{"compound": "PbTi3", "space_group": "P63/mmc", "system": "(0001) surface, 9.4 Å film", "method": "rSCAN", "work function [eV]": 4.37}
{"compound": "In₂Al₅(100) surface", "space_group": "C2/m, no. 12", "system": "film thickness 13.4 Å", "method": "DFT-PBE", "work function [eV]": 3.88}
{"compound": "alpha-Ta₂C(10-10) surface", "system": "film thickness 10.7 Å", "method": "optB86b-vdW", "work function [eV]": 3.92}
{"compound": "CuCrS₂(11-20) surface", "space_group": "R3m, no. 160", "system": "film thickness 6.9 Å", "method": "DFT-PBE", "work function [eV]": 4.80}
{"compound": "Heusler FeCo2Ge", "space_group": "Fm-3m", "system": "(110) surface, 8.0 Å film", "method": "DFT-PBE", "work function [eV]": 4.74}
{"compound": "anti-CdI2-type Ti₂O(10-10) surface", "system": "film thickness 10.3 Å", "method": "DFT-PBE", "work function [eV]": 3.60}
{"compound": "Pt₂Al₃(10-10) surface", "space_group": "P-3m1, no. 164", "system": "film thickness 3.6 Å", "method": "DFT (LDA)", "work function [eV]": 4.55}
{"compound": "Ti₂IrNiSi₂(100) surface", "space_group": "Pmn2₁, no. 31", "system": "film thickness 3.7 Å", "method": "DFT (LDA)", "work function [eV]": 4.76}
{"compound": "HfTaS₂Se₂", "space_group": "Pm, no. 6", "system": "atomically thin sheet, 2 ML", "method": "optB88-vdW", "remark": "doubtful", "work function [eV]": 5.33}
{"compound": "FeCoSi₄(11-20) surface", "space_group": "R-3m, no. 166", "system": "film thickness 7.5 Å", "method": "DFT-PBEsol", "remark": "doubtful", "work function [eV]": 4.90}
{"compound": "AuPt", "system": "(110)-oriented film, around 8 angstroms thick, outermost gold swapped out for lithium", "method": "DFT-PBE", "work function [eV]": 4.19}
{"compound": "SrLa", "system": "(11-20)-oriented film, around 12 angstroms thick, outermost strontium swapped out for barium", "method": "revPBE", "work function [eV]": 0.88}
{"compound": "Te(0001) surface", "space_group": "P3₁21, no. 152", "system": "film thickness 10.0 Å", "method": "DFT (r2SCAN)", "work function [eV]": 4.65, "lab value": "Te (P3121): work function = 4.7 eV (polycrystal, preferred literature value)"}
{"compound": "ordered Hf₀.₅Zr₀.₅SeTe", "space_group": "C2/m, no. 12", "system": "atomically thin sheet, 2 ML", "method": "rev-vdW-DF2", "remark": "doubtful", "work function [eV]": 5.05}
{"compound": "2H-LaBr2", "space_group": "P63/mmc", "system": "sheet, 4 layers", "method": "PBE+D3(BJ)", "work function [eV]": 4.05}
{"compound": "LaYC₂I₂", "space_group": "Cm, no. 8", "system": "atomically thin sheet, 1 layer thick", "method": "optB88-vdW", "remark": "doubtful", "work function [eV]": 4.68}
{"compound": "Ta2NbC3", "space_group": "Immm", "system": "(010) surface, 6.7 Å film", "method": "DFT-PBE", "work function [eV]": 3.55}
{"compound": "GdCuAs₂(100) surface", "space_group": "P4/nmm, no. 129", "system": "film thickness 7.9 Å", "method": "DFT (r2SCAN)", "work function [eV]": 4.00}
{"compound": "Mn₂ZnAl(110) surface", "space_group": "P4/mmm, no. 123", "system": "film thickness 7.7 Å", "method": "DFT-PBEsol", "work function [eV]": 4.44}
{"compound": "Al(001) surface", "space_group": "Fm-3m, no. 225", "system": "film thickness 6.0 Å", "method": "r2SCAN+D4", "work function [eV]": 4.48, "lab value": "work function = 4.41 eV (fcc, (001) face)"}
{"compound": "Pt2Mo-type VNi₂(001) surface", "system": "film thickness 11.3 Å", "method": "DFT-PBEsol", "work function [eV]": 4.99}
{"compound": "NbMo₅(010) surface", "space_group": "Cmmm, no. 65", "system": "film thickness 8.9 Å", "method": "DFT-PBEsol", "work function [eV]": 4.64}
{"compound": "NbRh(110) surface", "space_group": "P4/mmm, no. 123", "system": "film thickness 8.0 Å", "method": "DFT-PBEsol", "work function [eV]": 4.47}
{"compound": "PtNiGe₂(100) surface", "space_group": "Pmn2₁, no. 31", "system": "film thickness 5.5 Å", "method": "optB88-vdW", "work function [eV]": 4.77}